Simulation summary

formula & case & method & remark & thermochemical threshold at 0 K [eV] \\
\hline
the gas-phase dissociative ionization e⁻ + MnBr(CO)4 → Mn(CO)4⁺ + Br + 2 e⁻ & - & ωB97M-V//ωB97X-D3(BJ) & not checked against measurements; far from the other functionals; a ground state's spin is unsure & 9.91 \\
the gas-phase ion-pair formation e⁻ + TiCl2(NH2) → TiCl(NH2)⁺ + Cl⁻ + e⁻ & - & B2GP-PLYP-D3(BJ)//ωB97X-D3(BJ) & not checked against measurements & 8.49 \\
ionizing collision of an electron with a free TaF$_{2}$(NH$_{2}$) molecule producing TaF(NH$_{2}$) + F⁺ + 2e & - & r2SCAN-D4//ωB97X-D3(BJ) & not checked against measurements; a ground state's spin is unsure & 24.03 \\
gas-phase dissociative ionization e⁻ + B(vinyl)2 → B(vinyl)⁺ + C2H3 + 2 e⁻ & - & CCSD(T)//ωB97X-D3(BJ) & not checked against measurements & 12.46 \\
gas-phase dissociative ionization e⁻ + ZrCl2(OMe)2 → ZrCl(OMe)2 + Cl⁺ + 2 e⁻ & - & PBE0-D3(BJ)//ωB97X-D3(BJ) & not checked against measurements & 18.02 \\
gas-phase ion-pair formation e⁻ + As(OEt)2 → As(OEt)⁻ + OEt⁺ (rearranged) + e⁻ & - & ωB97M-V//ωB97X-D3(BJ) & not checked against measurements & 8.37 \\
gas-phase ion-pair formation e⁻ + Si(OEt)2 → Si(OEt)⁺ + OEt⁻ + e⁻ & - & CCSD(T)//ωB97X-D3(BJ) & not checked against measurements & 9.25 \\
the gas-phase dissociative ionization e⁻ + Sn(iPr)(NMe2)3 → Sn(NMe2)3 + iPr⁺ + 2 e⁻ & - & r2SCAN-D4//ωB97X-D3(BJ) & not checked against measurements & 9.24 \\
the gas-phase dissociative electron attachment e⁻ + SiBr(OMe)2 → SiBr(OMe) + OCH3⁻ & - & CCSD(T)//ωB97X-D3(BJ) & not checked against measurements & 1.36 \\
dissociative electron attachment to gas-phase MoI producing Mo⁻ and I & - & ωB97M-V//ωB97X-D3(BJ) & not checked against measurements; includes a large, rough spin-orbit shift & 1.96 \\
gas-phase ion-pair formation e⁻ + GaH2(NMe3) → GaH(NMe3)⁺ + H⁻ + e⁻ & - & CCSD(T)//ωB97X-D3(BJ) & not checked against measurements & 8.00 \\
gas-phase ion-pair formation e⁻ + c-C4H7F → C4H6F⁺ (SMILES F[C]1CCC1) + H⁻ + e⁻ & parent molecule: fluorocyclobutane & ωB97M-V//ωB97X-D3(BJ) & not checked against measurements & 10.43 \\
gas-phase dissociative ionization e⁻ + SiMe2(nBu) → SiMe2 + nBu⁺ (rearranged) + 2 e⁻ & - & CCSD(T)//ωB97X-D3(BJ) & not checked against measurements & 9.66 \\
dissociative attachment of a free electron to CoClBr$_{2}$ (gas phase, products CoBr$_{2}$⁻ and Cl) & - & r2SCAN-D4//ωB97X-D3(BJ) & not checked against measurements & 0.00 \\
gas-phase dissociative ionization e⁻ + MoCl2(NCMe) → MoCl2⁺ + MeCN + 2 e⁻ & NCMe: acetonitrile & ωB97M-V//ωB97X-D3(BJ) & not checked against measurements & 10.27 \\
the gas-phase dissociative ionization e⁻ + MoBr2(CO)2 → MoBr(CO)2⁺ + Br + 2 e⁻ & - & CCSD(T)//ωB97X-D3(BJ) & not checked against measurements; a ground state's spin is unsure & 11.26 \\
gas-phase EI fragmentation GeCl$_{2}$(NH$_{2}$)$_{2}$ + e⁻ → [GeCl(NH$_{2}$)$_{2}$]⁺ + Cl + 2e⁻ & - & CCSD(T)//ωB97X-D3(BJ) & not checked against measurements & 10.94 \\
the gas-phase dissociative electron attachment e⁻ + SiMe2(OEt)2 → SiMe(OEt)2 + CH3⁻ & - & r2SCAN-D4//ωB97X-D3(BJ) & not checked against measurements & 3.86 \\
the gas-phase dissociative ionization e⁻ + TiClI → TiI + Cl⁺ + 2 e⁻ & - & ωB97M-V//ωB97X-D3(BJ) & not checked against measurements & 17.99 \\
the gas-phase ion-pair formation e⁻ + BiF → Bi⁺ + F⁻ + e⁻ & - & PBE0-D3(BJ)//ωB97X-D3(BJ) & not checked against measurements; an atom's spin-orbit lowering may be too small & 8.00 \\
gas-phase dissociative electron attachment e⁻ + SiH3(Me-amd) → SiH2(Me-amd) + H⁻ & Me-amd: N,N'-dimethylacetamidinato & ωB97M-V//ωB97X-D3(BJ) & not checked against measurements & 3.15 \\
the gas-phase dissociative ionization e⁻ + Mo(CO)4(PH3) → Mo(CO)3(PH3)⁺ + CO + 2 e⁻ & - & PBE0-D3(BJ)//ωB97X-D3(BJ) & not checked against measurements & 9.28 \\
gas-phase dissociative ionization e⁻ + B(SiMe3)Cl2 → B(SiMe3)Cl + Cl⁺ + 2 e⁻ & - & B2GP-PLYP-D3(BJ)//ωB97X-D3(BJ) & not checked against measurements & 17.93 \\
ion-pair production in the gas phase (e + GaCl$_{2}$(PH$_{3}$) → PH$_{3}$⁺ + GaCl$_{2}$⁻ + e) & - & PBE0-D3(BJ)//ωB97X-D3(BJ) & not checked against measurements & 7.25 \\